Calculated properties

B1 lead(II) selenide, (0 0 1) surface, film 6.2 angstroms in thickness by r²SCAN => surface energy per unit area 0.17 J m-2
cubic silver(I) oxide, (1 1 1) surface, film 8.2 angstroms in thickness by r²SCAN (remark: doubtful: it includes the strain energy of another functional's geometry) => surface energy per unit area 0.64 J m-2
Zr2CoP (P21/m), (010) surface, 7.3 Å film by RPBE (remark: doubtful: it includes the strain energy of another functional's geometry) => surface energy per unit area 1.87 J m-2
rhombohedral SnGeSeTe (R3m), (11-20) surface, film 4.2 angstroms in thickness by r²SCAN+SOC (remark: doubtful: it includes the strain energy of another functional's geometry) => surface energy per unit area 0.16 J m-2
TiWRh2 (P4/mmm), (110) surface, 5.9 Å film by PBE => surface energy per unit area 2.53 J m-2
ScAlN2 (R-3m), (10-10) surface, 4.4 Å film by RPBE (remark: doubtful: it includes the strain energy of another functional's geometry) => surface energy per unit area 2.34 J m-2
monoclinic Zr<sub>2</sub>Hf<sub>3</sub> (C2/m), (0 0 1) surface, film 7.2 angstroms in thickness by LDA (remark: doubtful: it includes the strain energy of another functional's geometry) => surface energy per unit area 2.05 J m-2
L21 GaMnCo<sub>2</sub>, (1 1 0) surface, film 6.0 angstroms in thickness by SevenNet-0 (machine-learned potential) => surface energy per unit area 1.84 J m-2